1. diamond (C), nitrogen–vacancy centre, charge state -1, C_3v symmetry: DFT-r2SCAN mean N–C distance (defect N to 3 C neighbours) 1.474 Å, net μ_spin 2 Bohr magnetons